First-principles data

Within r2SCAN meta-GGA, monoclinic calcium lanthanum iridium oxide Ca2LaIrO6 (P21/c) is found to have a magnetisation of 0.17 T and a spin polarisation at Fermi level of -100 %.
Within r2SCAN meta-GGA, rhombohedral Y3Mn2Co7 intermetallic (R-3m) is found to have a magnetisation of 0.99 T and a spin polarisation at Fermi level of -53 %.
orthorhombic Y2Cu2Zn intermetallic (Immm) was studied in r2SCAN meta-GGA, where its magnetisation equals 0.044 T and its spin polarisation at Fermi level equals 27 %.
cubic HfMnIr2 intermetallic (Fm-3m) was studied in r2SCAN meta-GGA, where its magnetisation equals 0.92 T and its spin polarisation at Fermi level equals 78 %.
Within r2SCAN meta-GGA, monoclinic barium fluoride BaF3 (P21/m) is found to have a magnetisation of 0.19 T.
L12 Fe3Ni (Pm-3m) was studied in r2SCAN meta-GGA, where its magnetisation equals 2.29 T and its spin polarisation at Fermi level equals -74 %.
Within r2SCAN meta-GGA, rhombohedral thorium neptunium sulfide Th5Np3S8 (R-3m) is found to have a magnetisation of 0.37 T and a spin polarisation at Fermi level of 14 %.
Within r²SCAN+U, rhombohedral lithium silver vanadium chloride Li2AgVCl6 (R3) is found to have a magnetisation of 0.11 T.